Computed values

optB88-vdW gives Ti₂TaCu (space group P4/mmm) (remark: doubtful: it includes the strain energy of another functional's geometry) a formation enthalpy of -0.01 eV atom⁻¹.

HSE06 hybrid DFT predicts that LiNbOsSi (space group F4̄3m) has a computed direct band gap of 2.203 eV and a hole effective mass mh* harmonically averaged over directions of 0.436 m_0.

CAM-B3LYP gives Rb₄AuI₃ (space group Cmmm) a computed direct band gap of 6.504 eV.

MS0 gives L12 NbRh₃ (-3% biaxial (111) strain at constant perpendicular cell length) a computed band gap of 0.00 eV.

r2SCAN+rVV10 gives In₂Ga₄NP₄As (space group P1) (+0.5% biaxial strain parallel to (100)) a computed direct band gap of 0.585 eV.

DFT (PBEsol) gives W₂Nb₂CN₃ (space group Amm2) a θD^el of 683.3 K.

r2SCAN+SOC gives C15 TaV₂ (-3% strain along the [110] axis, no transverse cell relaxation) a DOS within ~0.2 eV of EF of 1.206 states/eV per atom, an E(ε) − E(0) of 11.65 meV atom⁻¹ and a uniaxial tensile stress (negative in compression) of -8.643 GPa.

SOGGA11 gives W₂Mo₂GeSi₇ (space group P4mm) a V/N of 14.0 Å³/atom.

DFT (PBEsol) gives HfGeO₄ (space group C2/m) an isotropic shear modulus μ (Hill approximation) of 33.30 GPa, an isotropic Young's modulus in the Voigt–Reuss–Hill (VRH) scheme of 93.02 GPa, a Poisson's ratio (Voigt–Reuss–Hill average) of 0.397, a longitudinal sound speed in the polycrystalline material of 5.336 km/s and a transverse elastic wave velocity in the polycrystal of 2.210 km/s.

MACE-MPA-0+D3(BJ) (machine-learned potential) gives In₂Al₅As₆Sb (space group R3m) (-0.75% biaxial strain parallel to (0001)) a V/N of 24.6 Å³/atom.

DFT (PBEsol) predicts that TiSi3C4 (space group R3m) has an average electron effective mass of 0.87 m_0.

HSE06 hybrid DFT gives SnSiC₃ (space group R3̄m) (in the unit cell of GeSiC₃) a DOS within ~0.2 eV of EF of 0.089 states/eV per atom.

HSE06 hybrid DFT predicts that In₂Ga₂AlAs₅ (space group R3m) (in the unit cell of In₂Ga₂AlP₅) has a computed direct band gap of 1.310 eV.

r2SCAN meta-GGA gives MoWTi2Si4 (space group Pmm2) a V/N of 14.8 Å³/atom.

PET-OMat-S (machine-learned potential) predicts that Cr5Ta (space group P6/mmm) has a frequency of the lowest Γ-point optical mode (negative values denote imaginary frequencies) of 90.71 cm^-1.

rev-vdW-DF2 predicts that In₂Ga₂S₃Se (space group R3m) has a hole effective mass mh* harmonically averaged over directions of 0.313 m_0.

r2SCAN meta-GGA gives Ba₃Cu₂Cd₂As₄ (space group P3̄m1) an elastic stiffness coefficient c13 of 29.54 GPa, an elastic stiffness coefficient c33 of 89.98 GPa, an elastic stiffness coefficient c44 of 31.12 GPa, a Poisson's ratio (Voigt–Reuss–Hill average) of 0.242, a longitudinal sound speed in the polycrystalline material of 4.009 km/s and a transverse elastic wave velocity in the polycrystal of 2.338 km/s.

DFT (PBEsol) gives Sc₂S (space group P4/nmm) a V/N of 20.0 Å³/atom.

PET-MAD-S 1.6 (machine-learned potential) predicts that CGeSi8 (space group R3m) has a V/N of 18.4 Å³/atom.

DFT (PBEsol) predicts that MgPb₃Sn₂Se₆ (space group P3m1) ([112̄0]–[11̄00] shear strain: +3.6%) has a computed band gap of 0.00 eV.

PET-OMat-S (machine-learned potential) predicts that Mg₃PtAl₃Si₂ (space group P6̄2m) has a V/N of 17.5 Å³/atom.

DFT (PBEsol) gives Na₂LiO₃ (space group Cm) (remark: without LO-TO splitting) a highest-frequency Γ mode without LO–TO splitting of 882 cm^-1.

Measurements on MoTe2 (P63/mmc) find a band gap of 1.0 eV (2H). vdW-DF-cx predicts that hexagonal MoTe₂ has a computed band gap of 0.76 eV.

HSE06 hybrid DFT gives ZnPt2In (space group Pmm2) (-0.5% biaxial strain in the (010) plane) a V/N of 16.0 Å³/atom.